First-principles data

Formula & Space group & System & Functional & Result & lab value \\
\hline
ordered Sn$_{0.5}$Ge$_{0.5}$O & P4mm, No. 99 & - & Meep, on r²SCAN with the gap of HSE06 & wire-grid extinction ratio (ER) at λ = 248 nm 45.6 dB; pass-axis transmittance of the wire grid at 248 nm 42 % & - \\
Ag$_{2}$MgSiS$_{4}$ & I-4, No. 82 & - & HSE06+D3 & net magnetization 0.00 Bohr magnetons per atom & - \\
GeSe & R3m, No. 160 & (11-20) surface & r²SCAN & surface energy γ 0.28 J m-2 & - \\
YTiRuO$_{6}$ & Pna2$_{1}$, No. 33 & - & HSE06, on the structure from r²SCAN & high-frequency dielectric constant 6.50 & - \\
Ba2CoReO6 & Fm-3m & - & r²SCAN & net magnetization 0.00 Bohr magnetons per atom & - \\
LuZn$_{2}$Hf$_{2}$F$_{15}$ & P2/c, No. 13 & - & PBE0 & volume per atom 17.6 Å³ per atom & - \\
TaOI2Br & C2/m & - & HSE06+D3 & theoretical min. direct gap 1.98 eV; ρ 6.28 g/cm^3; energy above the convex hull of competing phases 8 meV/atom & - \\
Cu$_{3}$O & P4$_{2}$/nnm, No. 134 & - & r²SCAN & volume per atom 12.1 Å³ per atom & - \\
PtRhTe$_{3}$ & P6$_{3}$mc, No. 186 & spin-orbit: if heavy & Eliashberg theory (on r²SCAN's linear response, with PBEsol's spin-orbit correction) & r2SCAN superconducting coherence length in the clean limit, including any spin-orbit correction 1314 nm; λ⟨ω²⟩ (r2SCAN, with any SOC correction) 70 meV² & - \\
Pd3SnO8 & P21/c & temperature: 900, bands: hse06, carriers: electrons, doping: 19 & strained cells' levels (r²SCAN, without spin-orbit coupling) & deformation potential Ξ of the conduction band 5.2 eV & - \\
ordered W$_{0.5}$Mo$_{0.5}$Se$_{2}$ & P-6m2, No. 187 & - & rev-vdW-DF2 & volume per atom 20.6 Å³ per atom & - \\
C40 NbSi$_{2}$ & - & (11-22) surface & r²SCAN & work function Φ 4.48 eV & NbSi2 (P6222): work function = 4.19 eV (298 K) \\